Simulation summary

[PBEsol on HSE06 geometries] wurtzite AlN in P63mc, Ca on Al's site next to Li on Al's site, charge 0, spin 1/2, about C1 symmetry, nucleus: Al with 4 N at 1.84 to 1.99 Å, 1.99 Å from the atom with the most spin (remark: the isotropic part lacks core polarization): isotropic hyperfine parameter a for ²⁷Al = -3.62 MHz, b(²⁷Al) = (A∥ − A_iso)/2 = 1.75 MHz
[PBEsol on HSE06 geometries] corundum (alumina), (Mg(Al)–C(Al)) defect complex, charge +1, spin 1/2, about C1 symmetry, nucleus: Al with 6 O at 1.82 to 1.99 Å, 1.82 Å from the atom with the most spin (remark: the isotropic part lacks core polarization): isotropic hyperfine parameter a for ²⁷Al = -22.7 MHz, b(²⁷Al) = (A∥ − A_iso)/2 = 1.01 MHz